Computed values

- coherent epitaxial Mg film on Nb(100): DFT (PBEsol) (remark: the same calculation in r2SCAN+rVV10 missed its lab check on wetting) energy per atom to add ML 1, referenced to strain-free bulk metal (negative if wetting) -0.78 eV, energy change per atom on transferring metal from its unstrained bulk to monolayer 2 0.04 eV, energy change per atom on transferring metal from its unstrained bulk to monolayer 3 0.00 eV, difference in surface energy between the 1 ML-covered and clean substrate, film atoms referenced to the bulk metal -1.16 J/m^2, monolayer binding energy per adatom, relative to atoms in vacuum, for the first ML (> 0 if bound) 2.49 eV, ΔE_bury per atom (first ML beneath one substrate layer) 2.34 eV
- coherent epitaxial V film on Au(100): DFT (PBEsol) (remark: the same calculation in r2SCAN+rVV10 missed its lab check on wetting) energy per atom to add ML 1, referenced to strain-free bulk metal (negative if wetting) 1.22 eV, difference in surface energy between the 1 ML-covered and clean substrate, film atoms referenced to the bulk metal 2.34 J/m^2, ΔE_bury per atom (first ML beneath one substrate layer) -1.26 eV